Simulation summary

HSE06+SOC gives electrons in Ca11Al14O32 (space group C2) a thermopower S with 1e+18 carriers/cm³ at 900 K of -557 uV/K, a thermopower S with 1e+19 carriers/cm³ at 900 K of -360 uV/K and a thermopower S with 1e+20 carriers/cm³ at 900 K of -175 uV/K.